Q: What does r2SCAN+SOC give for a (10-10)-oriented surface of trigonal Sc2Pt3Sn [P-3m1] (8.0 Å thin film)?
A: The density of states within about 0.2 eV of the Fermi level is 0.514 states/eV per atom.

Q: What does mTASK give for the (001) surface of YBiO4 [P2/c] (10.9 Å film)?
A: The ionization energy is 7.43 eV.